Simulation summary

Within r²SCAN+rVV10, RP Ca3Zr2O7 ((001) film at -2% biaxial strain, space group Cmc21) (remark: not checked against measurements) is found to have a strain energy relative to the unstrained cell of 149.4 meV per formula unit and a mean of the two in-plane principal stresses (tension taken as positive) of -5.8 GPa.
the dication [Ga(C2H7NO)(OH)(H2O)3]²⁺ in water (octahedral, singlet, ligand bound by 1 alcohol OH and 1 amine N, protonated at coordinated alcohol O; ligand, in any protonation state: ethanolamine) was studied in ωB97M-V/SMD//B3LYP-D4 with no outer waters, where its q_IAO(Ga) equals 1.32 e, its intrinsic atomic orbital charge on the ethanolamine ligand equals 0.55 e, its mean IAO partial charge on the H₂O ligands equals 0.23 e, its sum of IAO atomic charges over the OH ligand equals -0.55 e and its partial charge on the most positive H atom from intrinsic atomic orbital analysis equals 0.448 e.
The reaction [C2H5O]* + Ru(tmm)(CO)3 → [C2H5O]Ru(tmm)(CO)2* + CO (Ru(tmm)(CO)3 = tricarbonyl(trimethylenemethane)ruthenium) at a full inhibitor layer of ethanol (bound by EtOH → C2H5O* + ½ H2; 6.7 per nm²) on clean (110) surface of tungsten (1.48 nm² supercell) was studied in optB88-vdW//r²SCAN+rVV10 (remark: not checked against measurements; from a constrained structure, not a true saddle), where its apparent activation energy relative to the separated reactants equals 4.94 eV and its surface reaction barrier starting from the adsorbed state equals 5.47 eV.
An O atom (bonded to 1 In, 1 Ga and 1 Zn; 3.74 Å from the defect) at an O vacancy (charge +2; the missing O was bonded to 1 In and 3 Zn; nearest metals Zn at 2.2 Å, In at 2.2 Å, Zn at 2.4 Å, Zn at 2.5 Å and Zn at 3.3 Å) in am-InGaZnO4 was studied in r²SCAN (remark: such values missed their lab check; a learned potential made the glass), where its ¹⁷O quadrupolar coupling constant C_Q equals 4.53 MHz and its η (EFG) equals 0.51.
the reaction 4 MoOCl3(g) → Mo(s) + 3 MoCl4(g) + 2 O2(g) was studied in r²SCAN+rVV10//rev-vdW-DF2 (remark: this method missed its lab check, putting depositions too far uphill), where its electronic energy change of the reaction, ΔE equals 9.33 eV, its reaction free energy at 200 °C with each gas at 1 bar equals 9.02 eV, its reaction free energy at 300 °C with each gas at 1 bar equals 8.96 eV and its reaction free energy at 400 °C with each gas at 1 bar equals 8.90 eV.
Within DD-PBE0 on HSE06 geometries, Sb on N's site in wurtzite GaN (space group P63mc) (charge +1, spin 1/2, about C1 symmetry, nucleus: Ga with 4 N at 1.92 to 1.96 Å, 5.01 Å from the atom with the most spin) (remark: the isotropic part lacks core polarization) is found to have a ⁶⁹Ga isotropic hyperfine coupling of 13.4 MHz and a ⁶⁹Ga anisotropic hyperfine parameter b (A∥ = a + 2b) of 4.23 MHz.
Within r²SCAN, Ag migration by the interstitial mechanism in ZrN (space group Fm-3m) is found to have a net Bader charge of the Ag atom in the transition state of 0.12 e, a m_Ag at the TS of 0.0 μB, a V_rel (saddle point) of 26.5 Å3, a shortest Ag-N interatomic distance at the saddle point of 1.98 Å and a shortest Ag-Zr interatomic distance at the saddle point of 2.31 Å.
Within HSE06, vanadium replacing In in cubic InP (space group F-43m) (neutral charge state, spin magnetic moment 2 μB) is found to have a d(V–P) for the 4 closest P atoms of 2.43 Å and a V–P stretching force constant for the 4 nearest P neighbors of 6.0 eV/Å².
Within HSE06 on r²SCAN+rVV10 geometries, Mo:Hf0.5Zr0.5O2, monoclinic P21/c, with Mo on 12.5% and compensating vacancies on 6.25% of the cation sites (fully relaxed Zr14Hf12Mo4O64 supercell, one special quasi-random structure) (remark: not checked against measurements) is found to have a theoretical Eg (counting any defect levels) of 3.01 eV.
Within HSE06 (partly with r²SCAN force constants) + T-matrix and Boltzmann transport, Br on the As site in zinc-blende gallium arsenide (q = +2, n_def = 1 × 10²⁰ cm⁻³, no scattering by free carriers) (remark: the same calculation in r2SCAN missed its lab check on dopants that give free carriers) is found to have a LTC at 300 K with the defect modelled solely by its mass difference ΔM of 46.1 W/m·K.
Within transition-state theory on HSE06-D3(BJ)//r²SCAN+rVV10, the ligand transfer F* + HCOOH → HCOO* + HF, which hands HCOO to the added Al atom (originally bonded to 5 F) on α-AlF3(01-12) carrying one AlF3 adspecies (1.92 nm² surface cell) (remark: r2SCAN+rVV10 missed its lab check on barriers; a higher saddle may lie on the way; a lower path may exist; the barrier may be largely the molecule's release from another site; the products lie above the transition state) is found to have a log10 of the unimolecular rate constant in s⁻¹ at 150 °C, adsorbed state to transition state of -11.1, a log10 of the unimolecular rate constant in s⁻¹ at 250 °C, adsorbed state to transition state of -6.3 and a log10 of the unimolecular rate constant in s⁻¹ at 350 °C, adsorbed state to transition state of -3.1.
the O-site N dopant in amorphous InGaZnO (In/Ga/Zn = 10/1/1) (O site with d(O–Ga) = 1.87 Å and d(O–In) = 2.19, 2.31 Å in the defect-free cell) was studied in r²SCAN (remark: a learned potential made the glass; not checked against measurements, and a related check on crystals missed; one site in one model; in a larger cell the conduction band may take its electrons), where its incorporation energy of ½N2 into the O vacancy (initial charge 0, final charge -1, Fermi energy at the CBM, negative if exothermic) equals 0.46 eV and its incorporation energy of ½N2 into the O vacancy (initial charge +2, final charge -1, Fermi energy at the CBM, negative if exothermic) equals 1.51 eV.